Simulation summary

Crystal, System, Theory, Remark, Change in adsorption energy from the clean surface (positive if weaker) [eV]
Ti(CH3)Cl3* on Al3Ti(110) (Al-terminated) with 17.1 H per nm² pre-adsorbed, lateral cell area: 1.4 nm², rev-vdW-DF2, this method missed its lab check on clean surfaces; the search may have missed a lower arrangement of the layer; it binds differently on the clean surface, 1.24
CH3O adsorbed on Mo(321) precovered with 1.8 acac per nm², "1.67 nm² cell, acac: acetylacetonate", RPBE//rev-vdW-DF2, the same calculation in rev-vdW-DF2 missed its lab check on clean surfaces; the layer has a lower arrangement that the search missed; the clean surface's cell may differ in width, 0.06
WF6 adsorbed on Si-terminated tetragonal WSi2(112) precovered with 14.5 F per nm², 1.24 nm² cell, RPBE//rev-vdW-DF2, the same calculation in rev-vdW-DF2 missed its lab check on clean surfaces; the surface itself rearranges; the layer rearranges into a lower form than its reference; may include a further rebuilding of the surface; it binds differently on the clean surface, 0.42
Co(CH2CHCH2)(CO)3 adsorbed on the mixed cobalt/silicon-terminated (100) face of CoSi already covered with 2.6 CH2CHCH2 species per square nanometer, lateral cell area: 1.56 nm², optB88-vdW//rev-vdW-DF2, the same calculation in rev-vdW-DF2 missed its lab check on clean surfaces; an adsorbed state may be short-lived, 0.41